DFT results

Crystal, Case, Theory, Remark, Result
"methylated a-SiO₂ slab modeling SiOCH, bearing 2.8 Si-CH₃ groups and 1.4 OH groups per nm²", "reaction OH* + HCOOH → O2CH* + H2O, 1.45 nm² cell, gas at 10 Pa", transition-state theory on ωB97M-V//r2SCAN+rVV10, not checked against measurements; one patch of a glass that a learned potential made; the slab may have a lower form, "Arrhenius desorption energy E_des of the gaseous product, T = 250 °C 0.25 eV; log10[k_des(product) (s⁻¹)] at 250 °C 12.4"
amorphous Al₂O₃ with 7.2 OH per 100 Å² of surface, "reaction O-H* + MoO2Cl2 → O-MoO2Cl* + HCl at a full inhibitor layer of butyltrihydroxysilane (bound by Si(nBu)(OH)3 + OH* → SiC4H11O3* + H2O; 3.6 per nm²), less one molecule per cell,, 1.11 nm² cell, gas at 10 Pa", transition-state theory on HSE06-D3(BJ)//r2SCAN+rVV10, not checked against measurements; one patch of a glass that a learned potential made; the separated products may be too high; the slab has a lower form; with estimated vibrations, "Arrhenius desorption energy E_des of the gaseous product, T = 400 °C 0.26 eV; log10[k_des(product) (s⁻¹)] at 400 °C 13.1"
amorphous HfO₂ with 6.7 OH per 100 Å² of surface, "reaction O-H* + MoOF4 → O-MoOF3* + HF, 1.19 nm² cell, gas at 10 Pa", transition-state theory on HSE06-D3(BJ)//r2SCAN+rVV10, not checked against measurements; one patch of a glass that a learned potential made, "Arrhenius desorption energy E_des of the gaseous product, T = 250 °C 0.61 eV; log10[k_des(product) (s⁻¹)] at 250 °C 11.1"
clean (110) surface of molybdenum, "reaction C4H11OSi* + H2 → SiMe3(OMe) + H* at a full inhibitor layer of methoxytrimethylsilane (bound by SiMe3(OMe) → SiC4H11O* + ½ H2; 2.6 per nm²), 1.54 nm² cell, gas at 10 Pa", transition-state theory on r2SCAN+rVV10, this method missed its lab check on layers' densities and losses, "Arrhenius desorption energy E_des of the gaseous product, T = 250 °C 0.82 eV; log10(ν_des / s⁻¹) of the gaseous product at 250 °C 18.2; log10[k_des(product) (s⁻¹)] at 250 °C 10.2"
"hydroxylated m-ZrO₂(-111), bridging OH coverage 4.5 nm⁻²", "reaction O-H* + HfCp(NMe2)3 → O-Hf(C5H5)(NMe2)2* + HNMe2 (HfCp(NMe2)3 = (cyclopentadienyl)tris(dimethylamido)hafnium), 1.33 nm² cell, gas at 10 Pa", transition-state theory on HSE06-D3(BJ)//r2SCAN+rVV10, "not checked against measurements; a lower, reacted state exists", "Arrhenius desorption energy E_des of the gaseous product, T = 250 °C 1.29 eV; log10[k_des(product) (s⁻¹)] at 250 °C 5.4"
amorphous TiO₂ with 4.1 OH per 100 Å² of surface, "reaction O-H* + Hf(NMe2)4 → O-Hf(NMe2)3* + HNMe2 (Hf(NMe2)4 = tetrakis(dimethylamido)hafnium) at a full inhibitor layer of pyridine (bound by pyridine + H* → C5H6N*; 1.4 per nm²), less one molecule per cell,, 1.46 nm² cell, gas at 10 Pa", transition-state theory on HSE06-D3(BJ)//r2SCAN+rVV10, not checked against measurements; one patch of a glass that a learned potential made; with estimated vibrations, "Arrhenius desorption energy E_des of the gaseous product, T = 250 °C 1.25 eV; log10[k_des(product) (s⁻¹)] at 250 °C 6.0"
clean (111) surface of copper, "reaction [CH3O3S]* + Ru(tmm)(CO)3 → [CH3O3S]Ru(tmm)(CO)2* + CO (Ru(tmm)(CO)3 = tricarbonyl(trimethylenemethane)ruthenium) at a full inhibitor layer of methanesulfonic acid (bound by MeSO3H → CH3SO3* + ½ H2; 5.4 per nm²), 1.48 nm² cell, gas at 10 Pa", transition-state theory on rev-vdW-DF2//r2SCAN+rVV10, not checked against measurements; the reference layer relaxed to a lower form; with estimated vibrations, "Arrhenius desorption energy E_des of the gaseous product, T = 250 °C 0.22 eV; log10[k_des(product) (s⁻¹)] at 250 °C 11.9"
clean (110) surface of tungsten, "reaction C4H7O* + H2O → butanal + OH* at a full inhibitor layer of butanal (bound by butanal → C4H7O* + ½ H2; 4.0 per nm²), 1.48 nm² cell, gas at 10 Pa", transition-state theory on r2SCAN+rVV10, this method missed its lab check on layers' densities and losses; other bonds change too, "Arrhenius desorption energy E_des of the gaseous product, T = 250 °C 1.30 eV; log10(ν_des / s⁻¹) of the gaseous product at 250 °C 19.3; log10[k_des(product) (s⁻¹)] at 250 °C 6.7"